Computed values

With r2SCAN, we obtain for Zr in the symmetric tilt Σ3(112)/[1-10] GB of fcc Rh (1 solute atom per 0.71 nm²) (remark: this method missed its lab check) an E_seg at the most favorable segregation site, relative to a substitutional site in bulk Rh (negative if bound) of -0.36 eV.